DFT results

At the transition-state theory on optB88-vdW//r²SCAN+rVV10 level, the reaction Ru(tmm)(CO)3 → Ru(tmm)(CO)2* + CO (Ru(tmm)(CO)3 = tricarbonyl(trimethylenemethane)ruthenium) at a full inhibitor layer of hexafluoroacetylacetone (enol) (bound by Hhfac + NH2* → C5HO2F6* + NH3; 1.7 per nm²) on amorphous Si3N4 with surface densities of 4.3 NH2 and 4.3 NH per nm² (10 Pa gas pressure, 1.16 nm² cell) (remark: not checked against measurements; an unconfirmed saddle; its edge-sharing tetrahedra may be unusually reactive; one patch of a glass that a learned potential made; the slab has a lower form; with estimated vibrations) shows a log10 of the site-normalized net reaction rate in s⁻¹ at 150 °C, with competing channels neglected of -21.5, a log10 of the site-normalized net reaction rate in s⁻¹ at 250 °C, with competing channels neglected of -17.4 and a log10 of the site-normalized net reaction rate in s⁻¹ at 350 °C, with competing channels neglected of -14.7.
According to ωB97M-V//ωB97X-D3(BJ), the gas-phase electron-impact dissociative ionization e + GeH(NH2)3 → Ge(NH2)3⁺ + H + 2e (remark: not checked against measurements) has an E_th (thermochemical, 0 K) of 9.44 eV.